{"compound": "SiSn", "space_group": "Imm2", "system": "at 2 GPa", "method": "GFN1-xTB (tight binding)", "V/N [Å3/atom]": 27.7}
{"compound": "ordered Cd0.2Zn0.8S0.4Te0.6", "space_group": "R3m", "system": "biaxial ε∥ = +0.8%, (10-10) plane", "method": "r2SCAN", "lowest zone-center optical phonon frequency (negative if imaginary) [cm^-1]": 28.69}
{"compound": "TaPd2", "space_group": "Cmcm", "method": "HISS+SOC", "remark": "doubtful", "theoretical band gap Eg [eV]": 0.00}
{"compound": "silver tetraiodozincate", "space_group": "P-42m", "method": "optB88-vdW", "remark": "without LO-TO splitting", "highest phonon wavenumber at q = 0 (without LO–TO splitting) [cm^-1]": 172}
{"compound": "Rh3Ti2Mg", "space_group": "P4/mmm", "method": "PBEsol", "bulk modulus B0 [GPa]": 163}
{"compound": "Ge2Si3C3", "space_group": "Pm", "method": "PET-OMat-S (machine-learned potential)", "remark": "without LO-TO splitting", "highest phonon wavenumber at q = 0 (without LO–TO splitting) [cm^-1]": 868}
{"compound": "Ni5Sc", "space_group": "F-43m", "method": "HISS", "lowest zone-center optical phonon frequency (negative if imaginary) [cm^-1]": 125.0}
{"compound": "In2Lu6O", "space_group": "Fm-3m", "method": "r2SCAN", "average DOS within approximately ±0.2 eV of the Fermi level [states/eV per atom]": 0.891, "ν_VRH": 0.262, "longitudinal acoustic velocity (polycrystalline average) [km s⁻¹]": 3.576, "vt (polycrystal) [km s⁻¹]": 2.030, "Debye temperature from elastic constants [K]": 235.8}
{"compound": "Ni2TiSi2", "space_group": "Fmmm", "method": "HSE06", "theoretical band gap Eg [eV]": 0.00}
{"compound": "Sn2PtS3Se3", "space_group": "P3m1", "system": "+1.2% uniaxial strain along [0001]", "method": "PET-OMat-S+D3(BJ) (machine-learned potential)", "remark": "without LO-TO splitting", "highest phonon wavenumber at q = 0 (without LO–TO splitting) [cm^-1]": 321}
{"compound": "BaAcGaO4", "space_group": "I4mm", "method": "PBEsol", "lowest zone-center optical phonon frequency (negative if imaginary) [cm^-1]": 84.96, "ε∞ (isotropic average)": 4.735, "direction-averaged n(0)": 2.176}
{"compound": "ZnPtSr", "space_group": "P6_3/mmc", "method": "r2SCAN", "V/N [Å3/atom]": 23.5}